{"formula": "rutile SnO2(110), hydroxylated (terminal OH: 4.7 nm⁻², bridging OH: 4.7 nm⁻²)", "case": "HfCl4 adsorbed on a full inhibitor layer of (dimethylamino)trimethylsilane (bound by SiMe3(NMe2) + H* → SiC3H9* + C2H7N; 2.3 per nm²), 1.29 nm² surface unit cell", "xc": "transition-state theory on HSE06-D3(BJ)//r²SCAN+rVV10", "remark": "not checked against measurements; sensitive to the slab's thickness; with estimated vibrations", "log10 of the rate constant of molecular desorption in s⁻¹ (150 °C)": 12.8}
{"formula": "amorphous SiO2 with 4.1 OH per nm²", "case": "reaction Ru(tmm)(CO)3 → Ru(tmm)(CO)2* + CO (Ru(tmm)(CO)3 = tricarbonyl(trimethylenemethane)ruthenium) at a full inhibitor layer of (dimethylamino)dimethyl(octyl)silane (bound by SiMe2(nOct)(NMe2) + H* → SiC10H23* + C2H7N; 2.8 per nm²), 1.45 nm² cell, gas at 10 Pa", "xc": "transition-state theory on HSE06-D3(BJ)//r²SCAN+rVV10", "remark": "not checked against measurements; from a constrained structure, not a true saddle; one patch of a glass that a learned potential made; the slab has a lower form; with estimated vibrations", "log10 of the rate constant of the reaction from the adsorbed state in s⁻¹ (250 °C)": -29.6}
{"formula": "Cu (111), bare", "case": "bis(diethylamino)silane adsorbed on a full inhibitor layer of aniline (bound by aniline → C6H6N* + ½ H2; 5.4 per nm²), less one molecule per cell,, A = 1.48 nm², P = 10 Pa", "xc": "transition-state theory on r²SCAN+rVV10", "remark": "not checked against measurements; with estimated vibrations", "log10 of the equilibrium fractional coverage by the intact molecule, ignoring reactions (250 °C)": -10.1}
{"formula": "pristine TiN(100)", "case": "bis(ethylcyclopentadienyl)ruthenium adsorbed on a full inhibitor layer of 1,3-diisopropylimidazol-2-ylidene (bound by IiPr → C9H15N2* + ½ H2; 1.7 per nm²), 1.78 nm² surface unit cell", "xc": "transition-state theory on r²SCAN+rVV10", "remark": "not checked against measurements; with estimated vibrations", "Arrhenius activation energy of molecular desorption (250 °C) [eV]": 0.82, "log10 of the prefactor of molecular desorption in s⁻¹ (250 °C)": 18.2, "log10 of the rate constant of molecular desorption in s⁻¹ (150 °C)": 8.4, "log10 of the rate constant of molecular desorption in s⁻¹ (250 °C)": 10.3, "log10 of the rate constant of molecular desorption in s⁻¹ (350 °C)": 11.6}
{"formula": "hydroxylated monoclinic HfO2(-111) surface with 2.3 terminal and 2.3 bridging OH groups per nm²", "case": "bis(cyclopentadienyl)ruthenium adsorbed, 1.31 nm² surface unit cell", "xc": "transition-state theory on optB88-vdW//r²SCAN+rVV10", "remark": "not checked against measurements; the reference surface relaxed to a lower form", "Arrhenius activation energy of molecular desorption (250 °C) [eV]": 0.72, "log10 of the rate constant of molecular desorption in s⁻¹ (150 °C)": 7.8, "log10 of the rate constant of molecular desorption in s⁻¹ (250 °C)": 9.4, "log10 of the rate constant of molecular desorption in s⁻¹ (350 °C)": 10.5, "log10 of the rate constant of molecular desorption in s⁻¹ (450 °C)": 11.3}
{"formula": "a-Al2O3 (7.2 OH/nm²) bearing O-Mo(PhEt)(PhEt·H)* formed by O-H* + Mo(PhEt)2 → O-Mo(PhEt)(PhEt·H)*", "case": "reaction Mo(PhEt)(PhEt·H)* + H2 → MoH(PhEt)* + PhEt·H2, A = 2.22 nm², P = 10 Pa", "xc": "transition-state theory on rev-vdW-DF2//r²SCAN+rVV10", "remark": "not checked against measurements; a lower path may exist; a spin crossing wasn't calculated; a structure isn't fully relaxed; an unconfirmed saddle; its electronic state is in doubt; one patch of a glass that a learned potential made; the saddle may be that of another motion; the slab has a lower form; with estimated vibrations", "log10 of the net rate per site in s⁻¹, ignoring competing reactions (150 °C)": -13.4, "log10 of the net rate per site in s⁻¹, ignoring competing reactions (250 °C)": -9.7, "log10 of the net rate per site in s⁻¹, ignoring competing reactions (350 °C)": -7.3, "log10 of the net rate per site in s⁻¹, ignoring competing reactions (450 °C)": -5.7}
{"formula": "Ru (0001), bare", "case": "reaction SiH2(NEt2)2 → C8H21N2Si* + H* (by C-H scission; SiH2(NEt2)2 = bis(diethylamino)silane) at a full inhibitor layer of butanethiol (bound by BuSH → C4H9S* + ½ H2; 5.7 per nm²), less one molecule per cell,, A = 1.57 nm², P = 10 Pa", "xc": "transition-state theory on rev-vdW-DF2//r²SCAN+rVV10", "remark": "not checked against measurements; an unconfirmed saddle; assumes that the H is carried off; with estimated vibrations", "log10 of the net rate per site in s⁻¹, ignoring competing reactions (150 °C)": -12.3, "log10 of the net rate per site in s⁻¹, ignoring competing reactions (250 °C)": -10.6, "log10 of the net rate per site in s⁻¹, ignoring competing reactions (350 °C)": -9.5}
{"formula": "W (110), bare", "case": "reaction Hf(NMe2)4 → C8H23HfN4* + H* (by C-H scission; Hf(NMe2)4 = tetrakis(dimethylamido)hafnium) at a full inhibitor layer of 1-hexene (bound by BuCHCH2 → C6H11* + ½ H2; 3.4 per nm²), A = 1.48 nm², P = 10 Pa", "xc": "transition-state theory on rev-vdW-DF2//r²SCAN+rVV10", "remark": "not checked against measurements; the inhibitors move aside, over an unknown barrier; with estimated vibrations", "Arrhenius activation energy of the reaction from the adsorbed state (250 °C) [eV]": 1.49, "log10 of the rate constant of the reaction from the adsorbed state in s⁻¹ (250 °C)": -5.9, "log10 of the reverse rate constant in s⁻¹ (250 °C)": 5.0, "log10 of the reaction probability per collision (250 °C)": -18.6}
{"formula": "amorphous WO3 with 4.1 OH per nm² (a model of tungsten's native oxide), carrying the product of Mo(PhEt)2 → Mo(PhEt)* + PhEt", "case": "reaction Mo(PhEt)* + H2 → Mo(H2)* + PhEt, 1.46 nm² surface unit cell", "xc": "rev-vdW-DF2//r²SCAN+rVV10", "remark": "not checked against measurements; a lower path may exist; from a constrained structure, not a true saddle; one patch of a glass that a learned potential made; the precursor's own reaction is doubtful", "activation barrier (from the adsorbed state) [eV]": 1.18, "transition-state energy (relative to the separated reactants) [eV]": 1.07}
{"formula": "amorphous Si2N2O with 1.7 NH2, 3.4 OH and 3.4 NH per nm²", "case": "reaction O-H* + Ru(EtCp)2 → O-Ru(EtCp)* + EtCpH (Ru(EtCp)2 = bis(ethylcyclopentadienyl)ruthenium) at a full inhibitor layer of (dimethylamino)trimethylsilane (bound by SiMe3(NMe2) + H* → SiC3H9* + C2H7N; 2.5 per nm²), 1.18 nm² cell, gas at 10 Pa", "xc": "transition-state theory on optB88-vdW//r²SCAN+rVV10", "remark": "not checked against measurements; from a constrained structure, not a true saddle; its edge-sharing tetrahedra may be unusually reactive; one patch of a glass that a learned potential made; the final products' energy is unknown; the slab has a lower form; with estimated vibrations", "log10 of the net rate per site in s⁻¹, ignoring competing reactions (150 °C)": -49.8, "log10 of the net rate per site in s⁻¹, ignoring competing reactions (250 °C)": -40.6, "log10 of the net rate per site in s⁻¹, ignoring competing reactions (350 °C)": -34.3}
{"formula": "amorphous MoO3 with 4.1 × 10¹⁴ OH/cm² (model of Mo native oxide)", "case": "tetrakis(dimethylamido)hafnium adsorbed on a full inhibitor layer of 3-hexyne (bound by hexyne + H* → C6H11*; 2.7 per nm²), less one molecule per cell,, 1.46 nm² surface unit cell", "xc": "r²SCAN+rVV10", "remark": "not checked against measurements; one patch of a glass that a learned potential made", "molecular adsorption energy (negative if bound) [eV]": -1.08}
{"formula": "wurtzite CoO(0001) with 5.7 bridging OH per nm² (a model of cobalt's native oxide)", "case": "reaction O-[C6H11]* + Hf(NMe2)4 → O-Hf(NMe2)3* + [C6H11]NMe2* (Hf(NMe2)4 = tetrakis(dimethylamido)hafnium) at a full inhibitor layer of 3-hexyne (bound by hexyne + H* → C6H11*; 2.8 per nm²), 1.40 nm² cell", "xc": "r²SCAN+rVV10", "remark": "not checked against measurements; from a constrained structure, not a true saddle; other bonds change too", "transition-state energy (relative to the separated reactants) [eV]": 3.09, "activation barrier (from the adsorbed state) [eV]": 3.70}
{"formula": "(2×1)-reconstructed Si0.5Ge0.5(100) with each dimer atom capped by one H", "case": "reaction Si-H* + MoO2Cl2 → Si-Cl* + MoHO2Cl, 1.22 nm² surface unit cell", "xc": "r²SCAN+rVV10", "remark": "not checked against measurements; one random arrangement of the alloy", "reaction energy (from the separated reactants to the adsorbed products) [eV]": 0.05, "reaction energy (from the separated reactants to the separated products) [eV]": 0.53, "desorption energy of the gaseous product [eV]": 0.49}
{"formula": "Mo (110), bare", "case": "Mo(CO)6 adsorbed on a full inhibitor layer of octylphosphonic acid (bound by OctPO3H2 → PC8H18O3* + ½ H2; 5.9 per nm²), less one molecule per cell,, A = 1.54 nm², P = 10 Pa", "xc": "transition-state theory on r²SCAN+rVV10", "remark": "not checked against measurements; the reference layer relaxed to a lower form; with estimated vibrations", "log10 of the equilibrium fractional coverage by the intact molecule, ignoring reactions (250 °C)": -7.7}
{"formula": "distorted cubic TaN(100), bare", "case": "reaction Mo(C6H6)2 → Mo(C6H6)* + C6H6*, 1.54 nm² surface unit cell", "xc": "optB88-vdW//r²SCAN+rVV10", "remark": "not checked against measurements; a structure isn't fully relaxed; its electronic state is in doubt; the ideal slab's distortion is peculiar to this cell", "reaction energy (from the separated reactants to the adsorbed products) [eV]": -3.78}
{"formula": "Ge(100)-2×1:H, with a single H on every dimer atom", "case": "reaction Ge-H* + SiHCl3 → Ge-Cl* + SiH2Cl2, A = 1.28 nm², P = 10 Pa", "xc": "transition-state theory on HSE06-D3(BJ)//r²SCAN+rVV10", "remark": "r2SCAN+rVV10 missed its lab check on sticking probabilities", "log10 of the net rate per site in s⁻¹, ignoring competing reactions (150 °C)": -11.2, "log10 of the net rate per site in s⁻¹, ignoring competing reactions (250 °C)": -9.0, "log10 of the net rate per site in s⁻¹, ignoring competing reactions (350 °C)": -7.5, "log10 of the net rate per site in s⁻¹, ignoring competing reactions (450 °C)": -6.3}
{"formula": "a-Si3N4 with 4.3 F/nm² and 4.3 NH/nm²", "case": "bis(cyclopentadienyl)ruthenium adsorbed, 1.16 nm² surface unit cell", "xc": "r²SCAN+rVV10", "remark": "one patch of a glass that a learned potential made; the slab has a lower form", "change in the cell's dipole moment on adsorption (positive if its positive end points outward) [e Å]": 0.15, "zero-point correction to the adsorption energy [eV]": 0.03, "harmonic entropy of adsorption (250 °C, 1 bar) [J/(mol K)]": -162}
{"formula": "disordered RuO2 layer on Ru(0001), with 3.8 OH per nm² (a model of ruthenium's native oxide), carrying the product of O-H* + MoOCl4 → O-MoOCl3* + HCl", "case": "reaction MoOCl3* + H2 → MoHCl3(OH)*, 1.57 nm² surface unit cell", "xc": "optB88-vdW//r²SCAN+rVV10", "remark": "not checked against measurements; its electronic state is in doubt; one patch of a glass that a learned potential made", "activation barrier (from the adsorbed state) [eV]": 1.31, "transition-state energy (relative to the separated reactants) [eV]": 1.21, "reaction energy (from the separated reactants to the adsorbed products) [eV]": 0.39}
{"formula": "Si(100)-(2×1), with one H on each dimer atom", "case": "reaction Hf(MeCp)2Me(OMe) → Hf(MeCp)2(OMe)* + Me* (opening one of the surface's Si-Si bonds; Hf(MeCp)2Me(OMe) = methoxo(methyl)bis(methylcyclopentadienyl)hafnium), 1.18 nm² cell, gas at 10 Pa", "xc": "transition-state theory on r²SCAN+rVV10", "remark": "this method missed its lab check on sticking probabilities; from a constrained structure, not a true saddle; the product can fall back, so it assumes a further step that takes 1 s; with estimated vibrations", "log10 of the net rate per site in s⁻¹, ignoring competing reactions (150 °C)": -13.1, "log10 of the net rate per site in s⁻¹, ignoring competing reactions (250 °C)": -11.6, "log10 of the net rate per site in s⁻¹, ignoring competing reactions (350 °C)": -12.1, "log10 of the net rate per site in s⁻¹, ignoring competing reactions (450 °C)": -12.7}